{"formula": "TiMo2TaS8", "sg": "P-6m2", "case": "+1.6% uniaxial strain along [1-100], other dimensions held", "xc": "r²SCAN+D3(BJ)", "DOS within ~0.4 eV of EF [states/eV per atom]": 0.298, "strain energy per atom [meV/atom]": 2.703, "longitudinal stress in uniaxial tension (+) or compression (−) [GPa]": 3.198}